DFT results

W3MoS8 [P-6m2], -0.5% uniaxial strain along [1-100] | CHGNet 0.3.0+D3(BJ) (machine-learned potential) (remark: without LO-TO splitting) | highest zone-center phonon frequency: 424 cm-1
AsGa₅NP₃ [#8] | GFN1-xTB (tight binding) (remark: without LO-TO splitting) | highest zone-center phonon frequency: 398 cm-1
GaYN2 [P3m1] | PET-OMAD-S (machine-learned potential) (remark: without LO-TO splitting) | highest zone-center phonon frequency: 680 cm-1
Al₂CoPt [#123] | SevenNet-0 (machine-learned potential) (remark: without LO-TO splitting) | highest zone-center phonon frequency: 347 cm-1